Computed values

formula	space group	system	functional	result
Ga7AlAs8	F-43m	Gd on Ga's site, an ordered alloy, on the 24g site with 4 As neighbours at a mean 2.46 Å	r2SCAN	gadolinium Bader net charge at a total defect charge of 0 1.65 e
B1 lead selenide	-	Gd_Pb	r2SCAN+rVV10	gadolinium Bader net charge at a total defect charge of +1 1.86 e
cubic SrTiO3	Pm-3m	Gd on Ti's site	r2SCAN	gadolinium Bader net charge at a total defect charge of +1 2.13 e; gadolinium Bader net charge at a total defect charge of -1 2.11 e